| crystal | space group | system | theory | remark | bulk modulus [GPa] |
|---|---|---|---|---|---|
| LiSb$_3$O$_4$Cl$_2$ | Amm2, orthorhombic | - | HSE06 | - | 50 |
| URuIn5 | P4/mmm | - | MACE-MPA-0 (machine-learned potential) | not the ground state | 84 |
| Ga$_2$Al$_2$As$_3$Sb | P3m1, trigonal | - | HISS | - | 74 |
| Mg$_6$TeSe$_5$ | C2/m, monoclinic | - | PET-OMat-S (machine-learned potential) | - | 56 |
| Mn$_5$HgS$_4$Se$_2$ | P3m1, trigonal | - | SevenNet-0 (machine-learned potential) | - | 51 |
| CaOF | C2/m | - | PBEsol | - | 92 |
| TiRuCoAl | Pmmm, orthorhombic | - | PBEsol | - | 215 |
| thallium(I) sulfide | P-3m1, trigonal | fixed Tl$_2$Se cell | LDA | doubtful: it relaxed to a cell whose proportions differ from the given one's by over 8% | 21 |